DFT results

HSE06 gives MoAsP (Pca2₁, orthorhombic) (-1% biaxial strain in the (001) plane) a volume of 15.3 Å³/atom. rVV10 gives C₃H₅N₃O₈ (Cmc2₁, orthorhombic) (at 8 GPa) (remark: doubtful) a mean electron mass of 6.68 m_e. PBEsol gives In4PSb3 (I-42m) a lowest optical phonon at the zone centre (negative if imaginary) of 40.86 cm⁻¹. PBEsol predicts that Ca₂MgSbBi (Cmc2₁, orthorhombic) has a volume of 29.5 Å³/atom.